A surface Mg atom (bonded to 5 O, and to Cl of the adsorbate; 0.1 Å above the adsorbate-free surface's top heavy atom; one of 2 alike) beside the adsorbed product of the step Si2Cl6 → SiCl3* + SiCl3* (SiCl3 = trichlorosilyl) on pristine MgO (100) facet (coverage 0.71 per nm²) was studied in r²SCAN ΔSCF on r²SCAN+rVV10 geometries (remark: its lab check passed, but had no case like this; its calibration, in a metal, may not carry over; the product may have lower forms), where its BE(Mg 2p3/2) relative to E_vac of the surface prior to adsorption (single-line experimental calibration) equals 53.69 eV.